| compound | case | theory | remark | C_Q(¹⁷O) [MHz] | asymmetry parameter of the nuclear quadrupole interaction |
|---|---|---|---|---|---|
| amorphous InGaZnO₄ quenched at 3 K/ps | O atom (bonded to 1 In, 1 Ga and 2 Zn; 3.10 Å from the defect) at an O vacancy holding one H (charge -1; as H on metal; the missing O was bonded to 2 In, 1 Ga and 1 Zn; nearest metals Zn at 1.7 Å, Ga at 1.7 Å, In at 2.0 Å, In at 2.3 Å and Zn at 3.2 Å) | DFT (r2SCAN) | such values missed their lab check; a learned potential made the glass; it may ionize in a larger cell; metals trap two of the electrons, and in HSE06 such forms are almost never as stable as charge +1 | 3.08 | 0.13 |